Simulation summary

Q: What does GLLB-SC give for MgZnCl4 (space group P2/m) (remark: doubtful)?
A: The electron band mass is 0.51 m0.

Q: What does rVV10 give for WMo3Te8 (space group P-6m2) (+2% uniaxial strain along [1-100]) (remark: doubtful)?
A: The electron band mass is 0.57 m0.